When an ordered monolayer of the phosphonic acid C4H11O3P (R-PO(OH)2 → RPO3H* + H*, R = butyl, H* on a surface anion) on bare anatase TiO2(101) is calculated with rev-vdW-DF2 (remark: not checked against measurements; a small difference, which magnifies errors), the reaction energy per added molecule (on going from 2.58 to 3.45 per nm², negative if favourable) is -2.2 eV.